Calculated properties

At the r²SCAN level, hexagonal CaNi₂Si [P6₃/mmc] (r2SCAN structure) shows a ballistic conductance per area (across the (0001) plane) of 0.329 ×10¹⁵ S/m², a ballistic conductance per area (across the (10-10) plane) of 0.913 ×10¹⁵ S/m², a ballistic conductance per area (across the (11-20) plane) of 0.901 ×10¹⁵ S/m² and a ballistic conductance per area (across the (10-11) plane) of 0.870 ×10¹⁵ S/m².
At the ωB97X-D3(BJ) level, the gas-phase reaction Mo(MeCp)(CO)(NO) + Si(OH)(NH2)3 → MoH(OSi(NH2)3)(MeCp)(CO)(NO) (second reactant: a molecular model of a silanol on nitride; surface modeled: silicon nitride) shows a Hirshfeld charge on the Mo in the product of 0.52 e.
At the RPBE ΔSCF on r²SCAN+rVV10 geometries level, a C atom (bonded to 2 H and C, and to 3 Mo of the surface) of intact adsorbed C2H4 on bare Mo(110) (coverage 0.89 per nm²) (remark: at best metastable, as a reacted form is lower) shows a core-level C 1s binding energy (from the Fermi level, calibrated to one measured line) of 284.38 eV.
According to scalar-relativistic r²SCAN, the C–F pair (neutral atoms, isolated) (lowest electronic state found, relative to the separate atoms) (remark: not checked against measurements) has an interaction energy (0.6 Å apart) of 73.19 eV, an interaction energy (0.7 Å apart) of 33.94 eV, an interaction energy (0.8 Å apart) of 13.51 eV, an interaction energy (0.9 Å apart) of 2.961 eV, an interaction energy (1 Å apart) of -2.314 eV and an interaction energy (1.1 Å apart) of -4.753 eV.
According to r²SCAN on r²SCAN+rVV10 geometries, reacted SF4 (split into F2S (on Si) and 2 × F (on Si)) on (2×1)-reconstructed Si(100) surface with each dimer atom capped by one H (coverage 0.85 per nm²) (remark: other products may be lower) has a shift of the vacuum level by the adsorbate (relative to the adsorbate-free surface) of 0.53 eV.
According to r²SCAN with semicore states, an O atom (bonded to 2 In and 1 Zn at 1.91 to 2.07 Å) in amorphous In-Ga-Zn oxide (In:Ga:Zn = 1:1:2) (defect-free, quenched sample 6) (remark: such values missed their lab check; a learned potential made the glass) has a quadrupole coupling C_Q of ¹⁷O of 3.24 MHz.
According to ωB97M-V/SMD//B3LYP-D4, the intermediate in the aqueous oxidation of the Si-H bond of Si(OSiH3)3-H (a cluster model of silicon's native oxide) by ClO⁻ (3 further explicit waters, etchant at 1 mol/L, multistep oxidation; at this point: adduct) has a Si-H Wiberg bond order (bond to the leaving group) of 0.78, an intrinsic atomic orbital charge on the central Si of 1.60 e and an intrinsic atomic orbital charge on the leaving H of -0.23 e.
According to r²SCAN, an In atom (bonded to 6 O; 2.22 Å from the defect) at an O vacancy (charge +2; the missing O was bonded to 3 In and 1 Zn; nearest metals In at 2.2 Å, In at 2.2 Å, In at 2.4 Å, Zn at 2.9 Å and In at 3.6 Å) in amorphous oxide with a metal composition of In:Ga:Zn = 2:1:1 (remark: such values missed their lab check, which had only other elements; a learned potential made the glass; includes a lasting rearrangement of the glass) has a quadrupole coupling C_Q of ¹¹⁵In of -151 MHz and a field-gradient asymmetry η of 0.85.